S-decorated O vacancy near the interface of amorphous Al2O3 on amorphous InGaZn4O7, at a depth of 0.1 Å in amorphous Al2O3 from interface 1; TASK (remark: one site in one model; shallow levels aren't counted; the defect moves or rebonds away from this site; includes a wider rearrangement of the stack; a charge that is stable in HSE06 wasn't tried in r2SCAN; its depth differs with its charge); lowest-formation-energy charge state with the Fermi level at the valence band edge of amorphous InGaZn4O7: 2 e; charge state of lowest formation energy at the conduction band minimum of amorphous InGaZn4O7: 0.00 e
vacant O site near the boundary between non-crystalline HfO2 and non-crystalline InGaZn4O7, at a depth of 0.6 Å in amorphous InGaZn4O7 from interface 1; TASK (remark: one site in one model; shallow levels aren't counted; a nearby site is lower; a lower state of another sort isn't counted; includes a wider rearrangement of the stack; a lower structure may be missing); lowest-formation-energy charge state with the Fermi level at the valence band edge of amorphous InGaZn4O7: 2 e; charge state of lowest formation energy at the conduction band minimum of amorphous InGaZn4O7: 0.00 e